SiTiN2O in I4mm, #107; SevenNet-0 (machine-learned potential); C44 31.42 GPa; Poisson's ratio from the Hill-averaged bulk and shear moduli 0.376
Sr2OI2 in Ibam, #72, biaxially strained by +2% in the (100) plane; GGA-PBEsol; E_strained − E_unstrained 2.978 meV/atom; direction-averaged in-plane stress σip (positive for tension) 0.768 GPa
TiGeO4 in I-4m2, #119, biaxially strained by -3% in the (001) plane; HSE; volume per atom 10.7 Å^3/atom
Ti4SiC3 in Pm-3m, #221; HSE; volume per atom 11.5 Å^3/atom
Ga4PAsSb2 in Pmm2, #25, -0.75% axial strain in the [010] direction; HSE; longest As bond length in the first coordination shell 2.508 Å; average lateral strain 0.162 %
Ni3W in P63/mmc, #194; optB88-vdW; density of states within about 0.2 eV of the Fermi energy 1.001 states/eV per atom
Ba3MoO6 in C2/m, +0.75% biaxial strain in the (001) plane; HISS+SOC; calculated lowest direct band-gap energy E_dir 4.433 eV; E_strained − E_unstrained 0.667 meV/atom; direction-averaged in-plane stress σip (positive for tension) 0.859 GPa
SnTi3 in I4/mmm, #139; DFT-LDA; volume per atom 17.0 Å^3/atom